DFT results

r2SCAN and r2SCAN+rVV10 predicts that MoO$_{3}$ [Pc] has a highest polar longitudinal frequency of 1019 cm-1.

PBEsol+U gives MnPS$_{3}$ [C2/m] a highest polar longitudinal frequency of 589 cm-1.

r²SCAN predicts that Be2SeS [P-4m2] has a highest polar longitudinal frequency of 624 cm-1.

r2SCAN and r2SCAN+rVV10 predicts that YbBr$_{2}$ [Pbca] has a highest polar longitudinal frequency of 169 cm-1.